DFT results

Task: estimate the r²SCAN+rVV10 on rescaled rev-vdW-DF2 geometries result for W in place of one N atom in the top plane of the N-terminated ε-TaN(10-11) surface (W shifts off the site during geometry optimization) (remark: the same calculation in rev-vdW-DF2 missed its lab check on pure metals).
Answer: substitution energy (W taken from solid W, N returned to gaseous NH3 minus 3/2 H2) 4.88 eV

Task: estimate the r²SCAN with semicore states result for an O atom (bonded to 2 Ga and 2 Zn at 1.86 to 2.10 Å) in melt-quenched amorphous InGaZnO4 (quench rate 3 K/ps) (undefected host, quenched structure no. 5) (remark: such values missed their lab check; a learned potential made the glass).
Answer: C_Q(¹⁷O) 3.47 MHz

Q: What does transition-state theory on r²SCAN+rVV10 give for the reaction O-H* + SiCl4 → O-SiCl3* + HCl on a-SiO2 with an OH site density of 4.1 sites/nm² (cell footprint 1.45 nm², gas pressure set to 10 Pa) (remark: this method missed its lab check on sticking probabilities; one patch of a glass that a learned potential made; the adsorbed and transition states count from slightly different forms of the surface; the slab has a lower form)?
A: The Arrhenius activation energy of the reaction from the adsorbed state at 250 °C is 1.04 eV, the log10(ν / s⁻¹) of the reaction out of the adsorbed state at 250 °C is 11.2 and the log10(k/s⁻¹) from the adsorbed state at 250 °C is 1.1.

Q: What does harmonic transition-state theory on r²SCAN+rVV10//rev-vdW-DF2 give for the reaction CH3C(CH)(O)C(CH)CH2* → CH3C(O)C(CH)CH2* + CH* on Ru(10-11) (remark: the same calculation in rev-vdW-DF2 missed its lab check on barriers)?
A: The base-10 logarithm of the forward reaction rate constant in s⁻¹ at 200 °C is 8.3, the base-10 logarithm of the forward reaction rate constant in s⁻¹ at 300 °C is 9.2, the base-10 logarithm of the forward reaction rate constant in s⁻¹ at 400 °C is 9.9 and the log10 of the backward rate constant in site⁻¹ s⁻¹ at 300 °C and unit coverages is -6.1.

Task: estimate the HSE06 result for a pair made of magnesium on the silicon site and a missing nitrogen atom in beta-Si3N4 (minimum-energy configuration at every charge state) (remark: it may have changed its form; not checked against measurements).
Answer: (+1/-1) charge transition level above the VBM at +2% biaxial strain in the (001) plane 1.657 eV

Task: estimate the CCSD(T)//PBE0-D3(BJ) result for the gas-phase reaction TeMe → Te + Me (remark: spin-orbit coupling is treated only roughly).
Answer: bond strength as the dissociation enthalpy at T = 298 K 224.3 kJ/mol

Q: What does HSE06 give for titanium on the lanthanum site in hexagonal La2O3 (space group #164) (minimum-energy configuration at every charge state) (remark: the supercell may bias an open shell's anisotropy; not checked against measurements)?
A: The ε(+1/0) − E_VBM at ΔV/V = -1.5% (hydrostatic) is 4.044 eV, the ε(+1/0) − E_VBM at ΔV/V = +1.5% (hydrostatic) is 4.120 eV, the (+1/0) charge transition level above the VBM at -2% biaxial strain in the (001) plane is 4.103 eV, the (+1/0) charge transition level above the VBM at +2% biaxial strain in the (001) plane is 3.993 eV, the (+1/0) charge transition level above the VBM at -1% strain under uniaxial stress along [100], most favorable defect orientation is 4.048 eV and the (+1/0) charge transition level above the VBM at +1% strain under uniaxial stress along [100], most favorable defect orientation is 4.056 eV.

Q: What does ωB97M(2)//PBE0-D3(BJ) give for the gas-phase reaction AsBr3 → AsBr2 + Br?
A: The bond strength as the dissociation enthalpy at T = 298 K is 245.7 kJ/mol.

Q: What does RPBE on rescaled r²SCAN geometries give for an unsupported (110) film with a thickness of 1.14 nm, made of WSi2 (space group #139) (5 monolayers, 300 K, transport along [1-1-1]) (remark: not checked against measurements)?
A: The ballistic conductance normalised to width is 6.29 G₀/nm, the Sharvin conductance per unit area is 0.425 ×10¹⁵ S/m², the ratio of ballistic conductance per cross-sectional area to that of the bulk is 2.66 and the conductivity ratio σ/σ_bulk assuming equal, constant relaxation times is 1.37.

Task: estimate the r²SCAN on r²SCAN+rVV10 geometries result for an F atom (in C5H3F6O2; bonded to C; one of 6 alike) of reacted hexafluoroacetylacetone (enol) (turned into C5H3F6O2 (with H from the slab, on Si)) on H/Si(100)-(2×1) (1 ML, one H per dimer atom) (0.85 nm⁻² coverage) (remark: other products may be lower).
Answer: ground-state q_Bader(F) -0.66 e, Bader charge on F in the core-hole state, including the charge of the hole 0.08 e, Bader electrons gained by the adsorbate upon core-hole creation (overestimates the charge transfer) 0.06 and range of initial-state F 1s core-level shifts among like atoms (max − min) 0.48 eV

Q: What does transition-state theory on rev-vdW-DF2//r²SCAN+rVV10 give for the reaction O-H* + Hf(MeCp)2Me(OMe) → O-Hf(MeCp)2Me* + MeOH (Hf(MeCp)2Me(OMe) = methoxo(methyl)bis(methylcyclopentadienyl)hafnium) at a full inhibitor layer of butylphosphonic acid (bound by BuPO3H2 + OH* → PC4H10O3* + H2O; 3.3 per nm²) on a-HfO2 with an OH site density of 6.7 sites/nm² (cell footprint 1.19 nm², gas pressure set to 10 Pa) (remark: not checked against measurements; a spectator ligand has slipped on or left its metal; no saddle was found; one patch of a glass that a learned potential made; the products lie above the transition state; with estimated vibrations)?
A: The log10 of the net rate per site in s⁻¹ at 150 °C, ignoring competing reactions is -33.8, the log10 of the net rate per site in s⁻¹ at 250 °C, ignoring competing reactions is -27.7 and the log10 of the net rate per site in s⁻¹ at 350 °C, ignoring competing reactions is -23.5.

Task: estimate the non-spin-polarized r²SCAN+rVV10//rev-vdW-DF2 result for the reaction CH3NH* → CH2NH* + H* on θ-CuAl2(001) (remark: the same calculation in rev-vdW-DF2 missed its lab check; these minima needn't be the lowest).
Answer: forward barrier height from the neighboring reactant-side minimum to the saddle point 0.785 eV and E_a,rev from the local minimum directly following the TS 0.011 eV

Q: What does PBE0-D3(BJ)/SMD//B3LYP-D4 give for Si-O bond breaking by HF2⁻(aq) in SiO2 modeled as a SiF3-OSi(OSiH3)3 cluster (with 3 extra explicit water molecules and 1 M etchant, via an associative route) (remark: this method missed its lab check; in ωB97M-V/SMD it lies below a neighboring minimum, so is no barrier from that side)?
A: The Gibbs free energy change at 25 °C from the isolated reactants to the third transition state (transfer of hydrogen) is -32.4 kJ/mol.

Task: estimate the HSE06+rVV10 on r²SCAN+rVV10 geometries result for single scandium adatom on suspended monolayer MoSe2 (1H polytype) without defects (adsorption configuration, supercell of 81 atoms excluding the adatom).
Answer: HOMO energy referenced to vacuum at the atom-bearing face -3.86 eV and lowest unoccupied level relative to vacuum on the atom side -3.43 eV

Task: estimate the HSE06 result for sodium on the boron site in Al7BN8 (space group #8) (ordered phase of the alloy).
Answer: PL band width W(300 K) for electron capture by the -1 state 0.62 eV

Q: What does HSE06 on r²SCAN geometries give for the perfect 60° dislocation in BAs (space group F-43m) (Burgers vector 1/2⟨110⟩, line along ⟨110⟩, glide plane (111), core structure: glide set, with a 5/7 ring and a single period, dipole array with cores 17 Å apart) (remark: this method missed its lab check; the cell has little or no gap, so it may not be converged; bands overlap or are partly filled)?
A: The E_HOMO − E_VBM(bulk) over both dislocation cores, with bulk E_g = 1.84 eV is 0.77 eV and the lowest empty electronic level of the two cores, referenced to the bulk E_v (E_g,bulk = 1.84 eV) is 0.77 eV.

Q: What does ωB97M-V//ωB97X-D3(BJ) give for gaseous SiMe3Br (name: bromotrimethylsilane) (remark: not checked against measurements)?
A: The VIE is 10.05 eV and the IE_ad is 9.72 eV.

Task: estimate the RPBE on rescaled r²SCAN geometries result for a free-standing 0.46 nm diameter [100] nanowire of MoSi2 (space group I4/mmm) (4 atoms per repeat, as Mo2Si2) (remark: functionals differ widely on its moments).
Answer: DOS at E_F 0.686 states/(eV atom)

Task: estimate the PBE0-D3(BJ)//ωB97X-D3(BJ) result for the gas-phase dissociative ionization e⁻ + CoCl(tmeda) → Co(tmeda)⁺ + Cl + 2 e⁻ (tmeda: tetramethylethylenediamine) (remark: not checked against measurements).
Answer: thermodynamic threshold (T = 0 K) 9.42 eV

Q: What does B2GP-PLYP-D3(BJ)//ωB97X-D3(BJ) give for the Si(SiH3)2 + H⁻ channel of DEA to gaseous SiH(SiH3)2 (remark: not checked against measurements)?
A: The thermodynamic threshold (T = 0 K) is 2.57 eV.

Q: What does r²SCAN with spin–orbit coupling + Boltzmann transport with a constant mean free path give for ZrGa (space group #141) (r2SCAN-relaxed structure) (remark: the same calculation in r2SCAN missed its lab check; the mean Hall coefficient's sign depends on the scattering that is assumed; so anisotropic that a polycrystal's value can lie far from the mean)?
A: The ordinary R_H at 295 K (H ∥ a, low-field limit, negative if electron-like) is -0.180 ×10⁻¹⁰ m³/C, the ordinary part of the weak-field Hall coefficient at 295 K for H//c (R_H < 0 if electron-like) is 0.187 ×10⁻¹⁰ m³/C and the orientationally averaged weak-field ordinary Hall coefficient at 295 K is -0.057 ×10⁻¹⁰ m³/C.

Task: estimate the r²SCAN+rVV10 result for free-standing 2H-MoSe2 monolayer with H at the Se site (remark: a lower bound, as the guest's own compounds aren't counted; not checked against measurements).
Answer: defect formation energy in the neutral charge state, Mo-rich limit, H2 gas as the H reservoir 1.38 eV and defect formation energy in the neutral charge state, Se-rich limit, H2 gas as the H reservoir 2.40 eV

Task: estimate the B3LYP-D4/C-PCM result for the second intermediate in the aqueous cleavage of the Zr-N bond of ZrF3-NHZr(OH)3 (a cluster model of the oxidised surface of a nitride of Zr) by H2O2 (keeping its O-O bond) (3 further explicit waters, etchant at 1 mol/L, a path on which the metal first binds the new group; at this point: with the bond whole and a new group other than water on the metal).
Answer: Zr-N bond distance (bond to the leaving group) 2.337 Å

Q: What does transition-state theory on optB88-vdW//r²SCAN+rVV10 give for MoO2Cl2 adsorbed on a full inhibitor layer of butylphosphonic acid (bound by BuPO3H2 + OH* → PC4H10O3* + H2O; 4.5 per nm²) on hydroxylated m-ZrO2(-111), bridging OH coverage 4.5 nm⁻² (surface cell area 1.33 nm²) (remark: not checked against measurements; the reference layer relaxed to a lower form; with estimated vibrations)?
A: The decadic logarithm of the molecular desorption rate constant in s⁻¹ at 250 °C is 11.5 and the decadic logarithm of the molecular desorption rate constant in s⁻¹ at 400 °C is 12.6.

Task: estimate the B2GP-PLYP-D3(BJ)//ωB97X-D3(BJ) result for the gas-phase dissociative electron attachment e⁻ + InMe(NHMe) → In(NHMe)⁻ + CH3 (remark: not checked against measurements).
Answer: thermodynamic threshold (T = 0 K) 0.67 eV

Task: estimate the ωB97X-D3(BJ) result for gaseous AsH2(SMe)⁺ (doublet, cation of: (methanethiolato)arsine).
Answer: center–ligand internuclear distance R(As–H) 1.509 Å, As–S interatomic distance 2.169 Å, bond angle ∠(H–As–H) 102 deg, H-As-S bond angle (min.) 98 deg and largest H–As–S bond angle 101 deg

Q: What does HSE06-D3(BJ)//r²SCAN+rVV10 give for the reaction OH* + BuSH → SBu* + H2O (BuSH = butanethiol) on OH-terminated wz-CoO(0001), 5.7 bridge-bonded OH per nm², a model for cobalt's native oxide (surface cell area 1.40 nm²) (remark: not checked against measurements)?
A: The reaction energy from the separated reactants to the adsorbed products is -1.29 eV, the ΔE_rxn (separated reactants → separated products) is -0.60 eV and the reaction energy for desorption of the gaseous product is 0.69 eV.

Task: estimate the r2SCAN result for GaN (space group #186) (WZ structure, constant hydrostatic P = 4 GPa, tension ∥ [0001], other σ_ij relaxed, σ and ε referenced to the hydrostatic state at P).
Answer: volumetric strain at a tensile strain of 1% 0.6 %, volumetric strain at a tensile strain of 2.5% 1.5 %, volumetric strain at a tensile strain of 5% 3.2 %, volumetric strain at a tensile strain of 7.5% 5.0 %, volumetric strain at a tensile strain of 10% 6.9 % and volumetric strain at a tensile strain of 12.5% 9.1 %

Q: What does rev-vdW-DF2 give for CHCC* dissociation to CCC* + H* on the NiSi(111) surface exposing both Ni and Si (remark: not checked against measurements)?
A: The reaction energy E_rxn, non-interacting separate adsorbates is 0.65 eV.

Task: estimate the optB88-vdW//rev-vdW-DF2 result for the reaction cyclo[CCCHCHCHCH]* → CHCHCHCHCC* on Mo/N-terminated β-Mo2N(001) (remark: not checked against measurements).
Answer: reaction energy E_rxn, non-interacting separate adsorbates 0.45 eV

Q: What does r²SCAN-D4//ωB97X-D3(BJ) give for the gas-phase dissociative ionization e⁻ + Rh(NH2)(chd) → Rh(NH2)⁺ + chd + 2 e⁻ (chd: 1,3-cyclohexadiene) (remark: not checked against measurements)?
A: The thermodynamic threshold (T = 0 K) is 10.69 eV.

Q: What does ωB97M-V//PBE0-D3(BJ) give for the gas-phase reaction SeHCl → SeCl + H?
A: The bond strength as the dissociation enthalpy at T = 298 K is 294.9 kJ/mol, the G(products) − G(reactants) at 298 K and 1 bar is 266 kJ/mol, the G(products) − G(reactants) at 500 K and 1 bar is 246 kJ/mol and the G(products) − G(reactants) at 700 K and 1 bar is 225 kJ/mol.